Calculated properties

At the r2SCAN level, a (10-11) slab of NiCoSi4 [R-3m] (Si termination above Ni) shows a work function of 5.2 eV.